First-principles data

[HSE06] cubic OsBaO3, neutral point defect V_Os, 35-atom cell: density of electronic states g(E) within roughly 0.4 eV on either side of the Fermi level = 0.085 states/eV per atom, spin polarisation in the vicinity of the Fermi level = -88.60 %, total magnetization of the cell = 16 Bohr magnetons, max. atomic spin moment ms = 1.332 Bohr magnetons